Simulation summary

According to transition-state theory on ωB97M-V//r2SCAN+rVV10, the reaction [C4H10O3Si]H* + HfCl4 → [C4H10O3Si]HfCl3* + HCl at a full inhibitor layer of butyltrihydroxysilane (bound by Si(nBu)(OH)3 + OH* → SiC4H11O3* + H2O; 4.2 per nm²) on a-HfO₂ with an OH site density of 6.7 sites/nm² (1.19 nm² periodic slab, gas held at 10 Pa) (remark: not checked against measurements; from a constrained structure, not a true saddle; one patch of a glass that a learned potential made; the products lie above the transition state; the reference layer relaxed to a lower form; with estimated vibrations) has a lg(k/s⁻¹) for the reaction starting from the adsorbed state, 250 °C of 4.9 and a log10 of the reactive sticking probability at 250 °C of -6.2.